DFT results

B3LYP-D4/C-PCM predicts that the H$_{3}$O⁺-assisted aqueous reaction of H$_{3}$PO$_{4}$ with the low-k SiOCH model cluster Si(CH$_{3}$)$_{2}$(OH)-OSi(OH)$_{3}$ that breaks the Si–O bond (3 further explicit waters, etchant at 1 mol/L, its parts already together, associative path) (remark: this method missed its lab check) has a Gibbs free energy at 25 °C of the upper point relative to the lower point (points taken from the ωB97M-V barrier) of 92.5 kJ mol⁻¹. B3LYP-D4/C-PCM gives the aqueous cleavage of the Si-Si bond of SiH2F-SiH3 (a cluster model of silicon) by F⁻ with NH4⁺ (3 further explicit waters, etchant at 1 mol/L, its parts already together, associative path) (remark: this method missed its lab check) a Gibbs free energy at 25 °C of the upper point relative to the lower point (points taken from the ωB97M-V barrier) of 78.2 kJ mol⁻¹. B3LYP-D4/C-PCM predicts that the aqueous oxidation of the Si-H bond of Si-H on the dimer of a nine-atom cage cut from Si(100) and capped with H (a cluster model of silicon) by H2O2 with HF (3 further explicit waters, etchant at 1 mol/L, its parts already together, one-step oxidation) (remark: this method missed its lab check) has a Gibbs free energy at 25 °C of the upper point relative to the lower point (points taken from the ωB97M-V barrier) of 130.1 kJ mol⁻¹. B3LYP-D4/C-PCM gives nucleophilic cleavage of the Si–O bond in Si(OH)$_{3}$-OH by aqueous F⁻ (4 further explicit waters, etchant at 1 mol/L, associative path) (remark: this method missed its lab check) a Gibbs free energy at 25 °C of the upper point relative to the lower point (points taken from the ωB97M-V barrier) of 72.1 kJ mol⁻¹. B3LYP-D4/C-PCM gives the hydrolysis of the Si-Si bond in SiF$_{3}$-SiH$_{2}$SiH$_{3}$ (a cluster model of silicon) in aqueous solution (3 further explicit waters, in pure water, associative path) (remark: this method missed its lab check) a Gibbs free energy at 25 °C of the upper point relative to the lower point (points taken from the ωB97M-V barrier) of 104.0 kJ mol⁻¹. B3LYP-D4/C-PCM predicts that the aqueous cleavage of the Hf-N bond of Hf(OH)3-NHHf(OH)3 (a cluster model of the oxidised surface of a nitride of Hf) by acid hydrolysis with H3O⁺ (3 further explicit waters, etchant at 1 mol/L, hydrolysis) (remark: this method missed its lab check; the vibrations don't confirm a saddle; the metal has fewer neighbors than in many solids, so may react far more easily than its film; the metal may hold too few waters; ωB97M-V's barriers on metals are below measured ones; forms with a further bridge, which can be much lower, were left out) has a Gibbs free energy at 25 °C of the upper point relative to the lower point (points taken from the ωB97M-V barrier) of 44.4 kJ mol⁻¹. B3LYP-D4/C-PCM predicts that the cleavage by two HF of the Si–O bond of Si(NH$_{2}$)(OH)$_{2}$–OSiH$_{3}$, a silicon oxynitride cluster, in aqueous medium (3 further explicit waters, etchant at 1 mol/L, its parts already together, associative path) (remark: this method missed its lab check; probably overstates the barrier, as another protonated group would leave first) has a Gibbs free energy at 25 °C of the upper point relative to the lower point (points taken from the ωB97M-V barrier) of 50.2 kJ mol⁻¹. B3LYP-D4/C-PCM gives the aqueous cleavage of the Si-N bond of Si(OH)3-NHSiH3 (a cluster model of silicon nitride) by HF (4 further explicit waters, etchant at 1 mol/L, associative path) (remark: this method missed its lab check; ωB97M-V's Si-N barriers are far below those from measured etch rates) a Gibbs free energy at 25 °C of the upper point relative to the lower point (points taken from the ωB97M-V barrier) of 54.7 kJ mol⁻¹. B3LYP-D4/C-PCM predicts that the SiH$_{2}$(SiH$_{3}$)-H + H$_{2}$O$_{2}$ + F⁻ reaction in water oxidizing the Si-H bond (silicon cluster model) (3 further explicit waters, etchant at 1 mol/L, its parts already together, multistep oxidation) (remark: this method missed its lab check) has a Gibbs free energy at 25 °C of the upper point relative to the lower point (points taken from the ωB97M-V barrier) of 123.7 kJ mol⁻¹. B3LYP-D4/C-PCM gives H$_{3}$PO$_{4}$-assisted hydrolysis of the Si–Ge bond in the SiGe cluster model SiH(OH)$_{2}$-GeH$_{3}$ in aqueous solution (3 further explicit waters, etchant at 1 mol/L, associative path) (remark: this method missed its lab check; ωB97M-V's barriers for Ge and SiGe are far above those from measured etch rates) a Gibbs free energy at 25 °C of the upper point relative to the lower point (points taken from the ωB97M-V barrier) of 90.1 kJ mol⁻¹. B3LYP-D4/C-PCM predicts that aqueous-phase Si–O bond scission by H$_{3}$PO$_{4}$ + H$_{3}$O⁺ in the SiO$_{2}$ model cluster Si(OSiH$_{3}$)(OH)F-OSiH$_{3}$ (3 further explicit waters, etchant at 1 mol/L, its parts already together, associative path) (remark: this method missed its lab check) has a Gibbs free energy at 25 °C of the upper point relative to the lower point (points taken from the ωB97M-V barrier) of 65.4 kJ mol⁻¹. B3LYP-D4/C-PCM gives the aqueous cleavage of the Si-O bond of Si(OH)2-O in the ring Si(OH)2O(SiH2O) (a cluster model of strained SiO2) by OH⁻ with N(CH3)4⁺ (3 further explicit waters, etchant at 1 mol/L, its parts already together, associative path) (remark: this method missed its lab check) a Gibbs free energy at 25 °C of the upper point relative to the lower point (points taken from the ωB97M-V barrier) of 46.6 kJ mol⁻¹.